DFT results

HSE06+D3(BJ) gives Ta₅Te₂ (I4/mmm, no. 139) (remark: doubtful: it includes the strain energy of another functional's geometry) a formation energy per atom of -0.26 eV per atom.
r²SCAN predicts that Sb incorporated on the As sublattice (next to 6 Os and 3 Zr) in ZrOsAs (P31m, no. 157) (sublattice concentration 1/9) has a ΔE_sub of 0.95 eV.
r²SCAN predicts that a neutral vacant F site (site 8 of 10) in CrZnSF₅ (P1, no. 1) (supercell of 32 atoms) has a total spin magnetic moment of the cell of 13 Bohr magnetons and a largest single-site spin moment (m_max) of 2.576 Bohr magnetons.
PBEsol predicts that Cr incorporated on the vanadium sublattice in VMo₃ (Fm3̄m, no. 225) (sublattice concentration 1/8) has a density of states N(E) averaged over approximately E_F ± 0.4 eV of 0.549 states/eV per atom.